DFT results

Within HISS, a complex of a S substitutional on O and H in an interstitial position in m-HfO<sub>2</sub> (at the O site with 3 Hf neighbors (average distance 2.08 Å), spin moment 1 μB in the +2 charge state and 0 μB in the +1 charge state) (remark: it has rearranged away from the named sites; one charge is never the lowest (negative U); such barriers missed their lab check, and real ones can be far lower) is found to have a classical activation energy for electron capture at charge +2, from the CC diagram of 1.31 eV and a Marcus activation energy for electron capture by the defect in charge state +2 of 2.00 eV.

Within HISS, a Sb substitutional on Ga in zinc-blende GaP (F-43m) (total magnetization (μB): 1 for q = +1, 0 for q = 0) (remark: such barriers missed their lab check, and real ones can be far lower) is found to have a classical thermal barrier for hole capture from the 1D configuration-coordinate model, starting charge state 0 of 2.26 eV and a Marcus-theory energy barrier to hole capture, initial charge 0 of 1.72 eV.

Within DD-r2SCAN, Ta in an interstitial position in beta-N<sub>4</sub>Si<sub>3</sub> (μ<sub>tot</sub>(q = 0) = 1 μB, μ<sub>tot</sub>(q = -1) = 0 μB, q = -1 in a metastable atomic configuration) (remark: one charge is never the lowest (negative U); such barriers missed their lab check, and real ones can be far lower) is found to have a classical activation energy for electron capture at charge 0, from the CC diagram of 0.16 eV and a Marcus activation energy for electron capture by the defect in charge state 0 of 0.13 eV.

Within HSE, a Cu substitutional on Si in 3C-CSi (total magnetization (μB): 2 for q = -1, 1 for q = -2) (remark: the spin is unsure; from an extrapolated curve; such barriers missed their lab check, and real ones can be far lower) is found to have a classical activation energy for electron capture at charge -1, from the CC diagram of 0.00 eV.

Within HSE, a Mg substitutional on Al in rhombohedral AlLaO<sub>3</sub> (total magnetization (μB): 1 for q = 0, 0 for q = -1) (remark: such barriers missed their lab check, and real ones can be far lower) is found to have a classical activation energy for electron capture at charge 0, from the CC diagram of 1.72 eV.

An O substitutional on F in CaF<sub>2</sub> (Fm-3m) (total magnetization (μB): 1 for q = +2, 0 for q = +1) was studied in DD-r2SCAN (remark: such barriers missed their lab check, and real ones can be far lower), where its classical thermal barrier for hole capture from the 1D configuration-coordinate model, starting charge state +1 equals 0.09 eV and its Marcus-theory energy barrier to hole capture, initial charge +1 equals 0.06 eV.

C in an interstitial position in cubic AsGa (total magnetization (μB): 2 for q = 0, 1 for q = -1) was studied in DD-r2SCAN (remark: the spin is unsure; one vibration describes it poorly; such barriers missed their lab check, and real ones can be far lower), where its classical activation energy for electron capture at charge 0, from the CC diagram equals 0.03 eV and its Marcus activation energy for electron capture by the defect in charge state 0 equals 0.01 eV.

A complex of a C substitutional on O and H in an interstitial position in corundum (Al<sub>2</sub>O<sub>3</sub>) (total magnetization (μB): 1 for q = 0, 0 for q = -1) was studied in r²SCAN (remark: such barriers missed their lab check, and real ones can be far lower), where its classical activation energy for electron capture at charge 0, from the CC diagram equals 1.44 eV, its Marcus activation energy for electron capture by the defect in charge state 0 equals 1.21 eV, its classical thermal barrier for hole capture from the 1D configuration-coordinate model, starting charge state -1 equals 0.72 eV and its Marcus-theory energy barrier to hole capture, initial charge -1 equals 0.34 eV.

Within r²SCAN, a Pt substitutional on Zn in wurtzite OZn (μ<sub>tot</sub>(q = 0) = 0 μB, μ<sub>tot</sub>(q = -1) = 1 μB, q = 0 in a metastable atomic configuration) (remark: one charge would lose its carrier to a band; such barriers missed their lab check, and real ones can be far lower) is found to have a classical activation energy for electron capture at charge 0, from the CC diagram of 0.18 eV and a classical thermal barrier for hole capture from the 1D configuration-coordinate model, starting charge state -1 of 0.23 eV.

Within HSE, a P substitutional on O in monoclinic Ga<sub>2</sub>O<sub>3</sub> (on O bonded to 3 Ga at 1.91 Å on average, magnetization 1 μB per cell at charge +2 and 0 μB per cell at charge +1, not the lowest-energy form at charge +1) (remark: one charge is never the lowest (negative U); such barriers missed their lab check, and real ones can be far lower) is found to have a classical activation energy for electron capture at charge +2, from the CC diagram of 0.18 eV and a Marcus activation energy for electron capture by the defect in charge state +2 of 0.18 eV.

Within DD-r2SCAN, a Ge substitutional on Hf in HfO<sub>4</sub>Zr (Pc) (total magnetization (μB): 0 for q = 0, 1 for q = -1) (remark: one charge is never the lowest (negative U); one vibration describes it poorly; from an extrapolated curve; such barriers missed their lab check, and real ones can be far lower) is found to have a classical activation energy for electron capture at charge 0, from the CC diagram of 0.01 eV and a Marcus activation energy for electron capture by the defect in charge state 0 of 0.01 eV.

A complex of a B substitutional and C in an interstitial position in diamond cubic Si (Fd-3m) (total magnetization (μB): 0 for q = +1, 1 for q = 0) was studied in HSE (remark: one vibration describes it poorly; from an extrapolated curve; such barriers missed their lab check, and real ones can be far lower), where its classical activation energy for electron capture at charge +1, from the CC diagram equals 0.50 eV.

Within HSE, a complex of a C substitutional on N and an Al vacancy in w-AlN (total magnetization (μB): 1 for q = +3, 0 for q = +2) (remark: it has rearranged away from the named sites; the same atoms are lower as another defect; an unsure charge correction; the carrier moves to other atoms on the way, and a lower barrier may exist; such barriers missed their lab check, and real ones can be far lower) is found to have a classical thermal barrier for hole capture from the 1D configuration-coordinate model, starting charge state +2 of 0.00 eV and a Marcus-theory energy barrier to hole capture, initial charge +2 of 0.00 eV.

Cu on Ti's site in rutile TiO2 (P42/mnm) (net spin 1 μB at charge -2 and 0 μB at charge -3) was studied in DD-r2SCAN (remark: a lower electronic state was found; depends on the cell's size; such barriers missed their lab check, and real ones can be far lower), where its classical activation energy for electron capture at charge -2, from the CC diagram equals 0.00 eV and its Marcus activation energy for electron capture by the defect in charge state -2 equals 0.01 eV.

Within r²SCAN, a Ga substitutional on Mg in rock-salt MgO (total magnetization (μB): 1 for q = 0, 0 for q = -1) (remark: one charge is never the lowest (negative U); such barriers missed their lab check, and real ones can be far lower) is found to have a classical activation energy for electron capture at charge 0, from the CC diagram of 0.02 eV, a Marcus activation energy for electron capture by the defect in charge state 0 of 0.02 eV, a classical thermal barrier for hole capture from the 1D configuration-coordinate model, starting charge state -1 of 2.37 eV and a Marcus-theory energy barrier to hole capture, initial charge -1 of 2.16 eV.

Within HISS, O on N's site next to interstitial H in wurtzite GaN (P63mc) (net spin 0 μB at charge +2 and 1 μB at charge +1, in a metastable form at charge +2) (remark: one charge is never the lowest (negative U); the pair isn't bound at some charges; such barriers missed their lab check, and real ones can be far lower) is found to have a classical thermal barrier for hole capture from the 1D configuration-coordinate model, starting charge state +1 of 1.59 eV.

Within r²SCAN, a complex of a Zn substitutional on In and an In vacancy in c-In<sub>2</sub>O<sub>3</sub> (In sites with 6 O ligands, mean bond length 2.18 Å, and 6 O ligands, mean bond length 2.19 Å, net spin moment 0 μB when the charge is -2 and 1 μB when it is -3, metastable geometry at charge -2) (remark: one charge is never the lowest (negative U); a lower electronic state was found; the pair isn't bound at some charges; one vibration describes it poorly; such barriers missed their lab check, and real ones can be far lower) is found to have a classical activation energy for electron capture at charge -2, from the CC diagram of 1.00 eV.

A Bi substitutional on Y in bixbyite O<sub>3</sub>Y<sub>2</sub> (on Y bonded to 6 O at 2.28 Å on average, magnetization 0 μB per cell at charge -2 and 1 μB per cell at charge -3, not the lowest-energy form at charge -3) was studied in DD-r2SCAN (remark: one charge is never the lowest (negative U); such barriers missed their lab check, and real ones can be far lower), where its classical activation energy for electron capture at charge -2, from the CC diagram equals 0.20 eV.

A complex of a Ga-on-Zn antisite and a Zn vacancy in GaInO<sub>4</sub>Zn (P2/m) (cation-ordered cell, M = 1 μB at charge 0, M = 0 μB at charge -1) was studied in DD-r2SCAN (remark: one charge is never the lowest (negative U); such barriers missed their lab check, and real ones can be far lower), where its classical activation energy for electron capture at charge 0, from the CC diagram equals 0.35 eV, its Marcus activation energy for electron capture by the defect in charge state 0 equals 0.44 eV and its Marcus-theory energy barrier to hole capture, initial charge -1 equals 0.03 eV.

An Ag substitutional on Zr in monoclinic O<sub>2</sub>Zr (total magnetization (μB): 1 for q = -2, 0 for q = -3) was studied in DD-r2SCAN (remark: such barriers missed their lab check, and real ones can be far lower), where its classical activation energy for electron capture at charge -2, from the CC diagram equals 0.63 eV and its Marcus activation energy for electron capture by the defect in charge state -2 equals 0.55 eV.

Within HSE, a N substitutional on O in rutile O<sub>2</sub>Sn (P4<sub>2</sub>/mnm) (total magnetization (μB): 2 for q = +1, 1 for q = 0) (remark: one charge is never the lowest (negative U); such barriers missed their lab check, and real ones can be far lower) is found to have a classical thermal barrier for hole capture from the 1D configuration-coordinate model, starting charge state 0 of 0.12 eV.

Within HSE, a Co substitutional on Ti in tetragonal O<sub>3</sub>SrTi (I4/mcm) (μ<sub>tot</sub>(q = 0) = 3 μB, μ<sub>tot</sub>(q = -1) = 4 μB, q = 0 in a metastable atomic configuration) (remark: depends on the cell's size; may include a distortion of the host itself; such barriers missed their lab check, and real ones can be far lower) is found to have a classical activation energy for electron capture at charge 0, from the CC diagram of 0.49 eV.

Within HSE, a complex of an Al substitutional and an In substitutional in diamond-cubic Ge (total magnetization (μB): 1 for q = -1, 0 for q = -2) (remark: the pair isn't bound at some charges; such barriers missed their lab check, and real ones can be far lower) is found to have a classical activation energy for electron capture at charge -1, from the CC diagram of 0.05 eV, a Marcus activation energy for electron capture by the defect in charge state -1 of 0.07 eV and a Marcus-theory energy barrier to hole capture, initial charge -2 of 0.14 eV.

An O vacancy in bromellite (BeO) (total magnetization (μB): 1 for q = +1, 0 for q = 0) was studied in r²SCAN (remark: such barriers missed their lab check, and real ones can be far lower), where its classical activation energy for electron capture at charge +1, from the CC diagram equals 1.89 eV, its Marcus activation energy for electron capture by the defect in charge state +1 equals 1.61 eV, its classical thermal barrier for hole capture from the 1D configuration-coordinate model, starting charge state 0 equals 0.33 eV and its Marcus-theory energy barrier to hole capture, initial charge 0 equals 0.32 eV.